First-principles data

Q: What does perturbation theory for the dielectric response (r²SCAN) give for PbGeF6 (R-3)?
A: The high-frequency dielectric constant ε∞ used in the polaron model is 2.77.

Q: What does perturbation theory for the dielectric response (r²SCAN) give for Zn2SiSe4 (I-4)?
A: The high-frequency dielectric constant ε∞ used in the polaron model is 6.57.

Task: estimate the perturbation theory for the dielectric response (r²SCAN) result for ZnB2Se4 (I-4).
Answer: high-frequency dielectric constant ε∞ used in the polaron model 7.22

Task: estimate the perturbation theory for the dielectric response (r²SCAN) result for Ba2BeP2 (Ibam).
Answer: high-frequency dielectric constant ε∞ used in the polaron model 8.44

Q: What does perturbation theory for the dielectric response (r²SCAN) give for rhombohedral CsGeCl3 (R3m)?
A: The high-frequency dielectric constant ε∞ used in the polaron model is 3.91.

Q: What does perturbation theory for the dielectric response (r²SCAN) give for CsYTe2 (R3m)?
A: The high-frequency dielectric constant ε∞ used in the polaron model is 5.82.

Q: What does perturbation theory for the dielectric response (r²SCAN) give for K2SiP2 (Ibam)?
A: The high-frequency dielectric constant ε∞ used in the polaron model is 5.04.

Q: What does perturbation theory for the dielectric response (r²SCAN) give for BiI2Br (C2/m)?
A: The high-frequency dielectric constant ε∞ used in the polaron model is 6.27.

Task: estimate the perturbation theory for the dielectric response (r²SCAN) result for CsCu3S2 (P-3m1).
Answer: high-frequency dielectric constant ε∞ used in the polaron model 5.00

Task: estimate the perturbation theory for the dielectric response (r²SCAN) result for Cs2Te2 (Pbam).
Answer: high-frequency dielectric constant ε∞ used in the polaron model 5.03